Computed values

Bi2Pt2ZrSr in R3m by GGA-PBE => E_form -0.76 eV atom⁻¹
CoFe3B4 in Imm2 by GGA-PBE (remark: doubtful: it includes the strain energy of another functional's geometry) => E_form -0.35 eV atom⁻¹